Computed values

r²SCAN+U gives Al1 Fe1 O6 Rh2 [R3] a B_0 of 235 GPa.
r²SCAN+U predicts that Cu2 Mn1 O6 Ti1 [P-3m1] has a heat of formation of -1.65 eV per atom.
r²SCAN predicts that VWSn2 [P-3m1] has a maximum local magnetic moment of 1.46 μ_B, a magnetization of 0.02 T and a magnitude of the spin polarization at the Fermi level of 2 %.
r²SCAN predicts that Cu1 Hg1 Pu1 [Imma] has a heat of formation of -0.19 eV per atom.
HSE gives Bi2 Mg10 Te7 [P2₁] a calculated band gap of 2.01 eV.
r²SCAN+U predicts that double perovskite La₂MnTiO₆ has a shear modulus of 72 GPa and a Young's modulus E of 188 GPa.
r²SCAN+U predicts that MgFe2(CO3)4 [P-1] has a maximum local magnetic moment of 4.02 μ_B, a magnetization of 0.00 T and a FM stabilisation energy against the most favourable competing order of -7 meV per magnetic atom.
r²SCAN gives Co1 Rh2 [Pnma] a shear modulus of 116 GPa and a Young's modulus E of 302 GPa.
r²SCAN gives Al2 Ge1 [Immm] a net magnetic moment μ of 0.00 μB per atom.
r²SCAN+U+rVV10 gives H2 Ni16 O17 [P-3m1] a maximum local magnetic moment of 1.70 μ_B, a magnetization of 0.08 T and a FM stabilisation energy against the most favourable competing order of -104 meV per magnetic atom.
r²SCAN predicts that L12 Fe3Ga [Pm-3m] has a heat of formation of -0.13 eV per atom.
r²SCAN+U predicts that Al2 In1 O6 Ti1 [R-3] has a net magnetic moment μ of 0.00 μB per atom.